Relaxed structures from a DFT study of the gas-phase ligand exchange ZrF4 + GeH4 → ZrHF3 + GeH3F

They can include metastable forms and fragments. Learned potentials proposed many of the starting structures.

The products' complex (4 F, 1 Ge, 4 H and 1 Zr atoms, singlet), relaxed in ωB97X-D3(BJ):
10
pbc="F F F"
Zr 0.446 -0.795 1.434
F 1.739 -1.437 2.67
F -0.996 0.125 -0.11
F -0.912 -2.134 1.513
F 1.531 -0.547 -0.151
Ge -0.509 0.88 -1.677
H 0.021 0.793 2.292
H -0.049 -0.287 -2.541
H -1.831 1.504 -2.126
H 0.561 1.897 -1.303
